Simulation summary

Q: What does DFT (PBEsol) give for the band of the O-H stretch of OH bonded to Hf and Si (one mode per cell) at the reacting site before the step O-Hf(NEtMe)(OH)2* + H2O → O-Hf(OH)3* + HNEtMe (earlier: Hf(NEtMe)4 binds at O-H and loses NEtMe as HNEtMe, then H2O replaces the grafted group's NEtMe with OH, releasing HNEtMe (twice)) on α-cristobalite SiO2(101) with 4.9 single silanols per nm² (1.6 nm² cell)?
A: The mean length of the stretching bonds is 0.982 Å.